Simulation summary

Compound  Symmetry  Method  B_0 [GPa]
Na₂NiGa₆Al₂₀O₄₁  C2/m  r²SCAN  169
Pr₂CoRu₃Si₄  P4̄m2  r²SCAN  136